Calculated properties

We ran r²SCAN on BCu6Sn2 (Fm-3m) (remark: doubtful) and found that its average DOS within approximately ±0.2 eV of the Fermi level is 0.330 states/eV per atom.

We ran r²SCAN on H6LaNaRu (F-43m) and found that its ε(0) is 12.